Computed values

At the r2SCAN meta-GGA level, Mg4In2Ga5 (P2/m) shows a product of resistivity and electron mean free path along the least favourable axis of 13.5 ×10⁻¹⁶ Ω m².

At the r2SCAN meta-GGA level, ScAgAu4 (C2/m) shows an unscreened Drude plasma frequency ħω_p of 5.24 eV, a lowest principal unscreened plasma frequency of 4.76 eV, a plasmonic figure of merit −ε′/ε″ at 633 nm of 0.27, a solar energy absorption of an opaque layer of 40 %, a luminous transmittance of a 10 nm thick film of 37 % and a hyperbolic bandwidth of 0.00 eV.

According to r2SCAN+U, CsCdMoF6 (Imma) has a highest spin moment in any atom-centred sphere of 1.73 μ_B, a splitting between spin-up and spin-down bands averaged over the top 1 eV of filled states of 0.013 eV, an average spin splitting in the lowest 1 eV of unoccupied states of 0.025 eV and a total energy of the lowest non-AM ordering minus that of the lowest AM ordering of -0.1 meV per magnetic atom.

At the r2SCAN+rVV10 level, La6Sn2NF (Fm-3m) shows an ωp of 4.21 eV, a root-mean-square Fermi velocity of 4.44 ×10⁵ m/s and a ρλ of 12.8 ×10⁻¹⁶ Ω m².

At the r2SCAN+rVV10 level, C15H14FNO2 (P-1) shows an atomic volume of 9.1 Å³ per atom.

At the HSE06 hybrid DFT level, Ce3AgS6 (Cmc21) shows a calculated energy gap of 0.22 eV.

At the r2SCAN meta-GGA level, FePdPt4 (P4/mmm) shows a density of states at the Fermi level with spin-orbit coupling of 1.14 per eV per atom.

According to r2SCAN shifted to the HSE06 gap, Sr3Cu2RhO9 (P-3m1) has a static index of refraction (electronic only) of 4.18, an ion-clamped dielectric constant of 17.4, a refractive index at a wavelength of 589 nm of 3.47, an optical birefringence (λ → ∞) of 0.262, a birefringence at 589 nm of 0.378 and an E_onset (direct absorption, α = 1/μm) of 1.12 eV.

According to r2SCAN+U, Mn2InTaO6 (R3) has a Mn-projected spin moment magnitude from a calculation with spin-orbit coupling of 4.17 μ_B.

According to r2SCAN meta-GGA, HfNi6Ga (P4/mmm) has a reflectivity for light of wavelength 450 nm of 57 %, a reflectivity for light of wavelength 550 nm of 63 %, a reflectivity for light of wavelength 633 nm of 67 % and a reflectivity for light of wavelength 650 nm of 67 %.

According to HSE06 hybrid DFT, SrBiO3 (R3) has a calculated energy gap of 2.93 eV.

At the r2SCAN meta-GGA level, CrRh3Ir12 (P4/mmm) shows a density of states at the Fermi level with spin-orbit coupling of 0.87 per eV per atom and a cohesion energy calculated with SO coupling of 6.07 eV/atom.